Simulation summary

The (10-10) surface of ThNiAl [P-62m] (12.0 Å film) was studied in rVV10 (remark: doubtful: it includes the strain energy of another functional's geometry), where its surface energy equals 1.63 J/m2.
Within MS-B86bl, LaRh₂(101̄0) [P6₃/mmc] (13.9 Å thick layer) (remark: doubtful: it includes the strain energy of another functional's geometry) is found to have a surface energy of 1.44 J/m2.
Ti₂Ag(1 0 1) [I4/mmm] (8.4 Å thick layer) was studied in DFT-PBEsol, where its surface energy equals 2.07 J/m2.
AmCl₃(0001) [P6₃/m] (6.2 Å thick layer) was studied in DFT-PBEsol, where its surface energy equals 0.41 J/m2.
The (100) surface of MnFeSn4 [I422] (6.5 Å film) was studied in DFT-PBEsol, where its surface energy equals 1.11 J/m2.
Within DFT-PBEsol, CuBO₂(1 1 0) [I4̄2d] (12.2 Å thick layer) is found to have a surface energy of 0.52 J/m2.
Within optPBE-vdW, AcOCl(1 0 0) [P4/nmm] (8.4 Å thick layer) (remark: doubtful: it includes the strain energy of another functional's geometry) is found to have a surface energy of 0.82 J/m2.
Within DFT-HSE06, the (010) surface of SiS2 [Pna21] (11.6 Å film) is found to have a surface energy of 0.61 J/m2.
LaY₂RhPd₂Sn₃(0 1 0) [Amm2] (19.4 Å thick layer) was studied in DFT-PBEsol, where its surface energy equals 1.37 J/m2.
Within SevenNet-0 (machine-learned potential), HfCrN(1 0 0) [P4/nmm] (4.6 Å thick layer) is found to have a surface energy of 2.41 J/m2.
SrCa₂Ga₂(1 0 0) [I4/mmm] (12.1 Å thick layer) was studied in DFT-r2SCAN, where its surface energy equals 0.57 J/m2.
Within MACE-MPA-0 (machine-learned potential), MnCo₃(1 0 0) [I4/mmm] (5.2 Å thick layer) is found to have a surface energy of 2.34 J/m2.
Within DFT-PBEsol, SrAuAs(1 1 0) [I4₁md] (6.2 Å thick layer) is found to have a surface energy of 0.65 J/m2.
Pb₄S₂SeTe(101̄0) [R3̄m] (3.7 Å thick layer) was studied in r2SCAN+rVV10, where its surface energy equals 0.56 J/m2.
Within DFT-PBEsol, the (010) surface of Rb4Hg2O [C2/m] (4.2 Å film) is found to have a surface energy of 0.16 J/m2.
Within HISS, ZrNbO₄(0 0 1) [C2/m] (12.8 Å thick layer) (remark: doubtful: it includes the strain energy of another functional's geometry) is found to have a surface energy of 1.10 J/m2.
AuAl₈(0 0 1) [I4/mmm] (4.0 Å thick layer) was studied in DFT-r2SCAN, where its surface energy equals 1.01 J/m2.
TiRuSi(1 0 0) [Pnma] (12.1 Å thick layer) was studied in r2SCAN+SOC, where its surface energy equals 2.73 J/m2.
The (100) surface of Ru6Pt [C2/m] (4.4 Å film) was studied in DFT-PBEsol, where its surface energy equals 2.97 J/m2.
Within DFT-r2SCAN, the (11-20) surface of Ba2MgAu [R3m] (19.0 Å film) is found to have a surface energy of 0.45 J/m2.
Within PET-MAD-S 1.6+D3(BJ) (machine-learned potential), Rb₂TeAt₆(1 0 1) [I4/m] (20.2 Å thick layer) is found to have a surface energy of 0.13 J/m2.
Within DFT-HSE06, Zr₃FeCu(1 0 0) [C2/m] (15.7 Å thick layer) (remark: doubtful: it includes the strain energy of another functional's geometry) is found to have a surface energy of 1.77 J/m2.
Cu₂SiTe₃(0 1 0) [Cc] (18.7 Å thick layer) was studied in DFT (LDA) (remark: doubtful: it includes the strain energy of another functional's geometry), where its surface energy equals 0.51 J/m2.
Within DFT-PBEsol, Cd₃ZnS₄(112̄0) [R3m] (6.0 Å thick layer) is found to have a surface energy of 0.45 J/m2.
The (11-20) surface of InSnSb [P63mc] (4.2 Å film) was studied in PET-MAD-S 1.6 (machine-learned potential), where its surface energy equals 0.35 J/m2.
Within DFT-PBEsol, the (10-11) surface of Ta2Nb5Co6 [R-3m] (12.6 Å film) is found to have a surface energy of 3.16 J/m2.
Mg₄La₂IrRh(0 1 0) [Amm2] (10.4 Å thick layer) was studied in r2SCAN+SOC (remark: doubtful: it includes the strain energy of another functional's geometry), where its surface energy equals 0.97 J/m2.
Within PET-OMat-S (machine-learned potential), TiTa₂Te₄(1 1 0) [C2/m] (10.4 Å thick layer) is found to have a surface energy of 0.65 J/m2.
Within PBEsol+D3(BJ), the (001) surface of K2MgH4 [I4/mmm] (13.4 Å film) (remark: doubtful: it includes the strain energy of another functional's geometry) is found to have a surface energy of 0.31 J/m2.
Cs₆AlSb₃(0 1 0) [P2₁/m] (9.7 Å thick layer) was studied in PET-OMat-S (machine-learned potential), where its surface energy equals 0.17 J/m2.
Within optB86b-vdW, Rh₂ZnGe(1 1 0) [Fm3̄m] (10.6 Å thick layer) (remark: doubtful: it includes the strain energy of another functional's geometry) is found to have a surface energy of 1.42 J/m2.
Within r2SCAN+D3(BJ), the (001) surface of Ca2W2N5 [C2/m] (17.1 Å film) is found to have a surface energy of 0.98 J/m2.